BLYP+D3 predicts that a freestanding sheet of ordered AlSe0.5S0.5 (two layers, parallel, Se over S) (remark: doubtful) has a CBM depth below vacuum of 3.52 eV.
LDA gives a sheet of HfSSe (two layers, parallel, S over Hf) (remark: doubtful) a CBM depth below vacuum of 5.48 eV.
LDA gives a sheet of WS2 (two layers, turned 180°, S over S) a CBM depth below vacuum of 4.08 eV.
r2SCAN+D3(BJ) predicts that a freestanding sheet of InS has a CBM depth below vacuum of 4.39 eV.
rev-vdW-DF2 gives a freestanding sheet of MoTe2 (two layers, turned 180°, Te over Te) a CBM depth below vacuum of 4.01 eV.
PBE+D3(BJ) gives a freestanding sheet of Bi2Te2Se a CBM depth below vacuum of 4.44 eV.
LDA gives a freestanding sheet of ordered In0.5Ga0.5Se (two layers, turned 180°, Se over a hollow) (remark: doubtful) a CBM depth below vacuum of 4.83 eV.
PBE0@PBE gives a freestanding sheet of SnBiSbS4 (two layers, turned 180°, S over a deeper S) (remark: doubtful) a CBM depth below vacuum of 4.79 eV.
HSE06@PBE gives a freestanding sheet of SnSb2Se2Te2 (remark: doubtful) a CBM depth below vacuum of 4.52 eV.
LDA gives a freestanding sheet of ordered In0.5Ga0.5S (two layers, parallel, S over S) (remark: doubtful) a CBM depth below vacuum of 4.61 eV.
PBE+D3(BJ) predicts that a freestanding sheet of SnS2 (two layers, turned 180°, S over S) has a CBM depth below vacuum of 5.27 eV.
optB86b-vdW predicts that a freestanding sheet of WSeTe (remark: doubtful) has a CBM depth below vacuum of 4.02 eV.
LDA gives a freestanding sheet of PtO2 (two layers, parallel, O over O) a CBM depth below vacuum of 5.39 eV.
r2SCAN+D4 predicts that a freestanding sheet of ordered In0.5Ga0.5Te (two layers, parallel, Te over Te) (remark: doubtful) has a CBM depth below vacuum of 3.83 eV.
PBE+D3(BJ) predicts that a freestanding sheet of WSSe (two layers, parallel, Se over S) (remark: doubtful) has a CBM depth below vacuum of 4.68 eV.
r2SCAN+D3(BJ) predicts that a freestanding sheet of MgI2 (two layers, parallel, I over Mg) has a CBM depth below vacuum of 2.58 eV.
PBEsol+D3(BJ)+SOC gives a freestanding sheet of SnSSe (two layers, parallel, Se over Se) (remark: doubtful) a CBM depth below vacuum of 5.58 eV.
PBE+D3 predicts that a freestanding sheet of GaS (two layers, turned 180°, S over a hollow) has a CBM depth below vacuum of 3.93 eV.
PBEsol+D3(BJ) predicts that a freestanding sheet of BiSbTe3 (two layers, turned 180°, Te over Te) (remark: doubtful) has a CBM depth below vacuum of 4.33 eV.
PBE+D3 predicts that a freestanding sheet of InSe (two layers, turned 180°, Se over Se) has a CBM depth below vacuum of 4.48 eV.
LDA predicts that a freestanding sheet of ordered InSe0.5S0.5 (remark: doubtful) has a CBM depth below vacuum of 4.88 eV.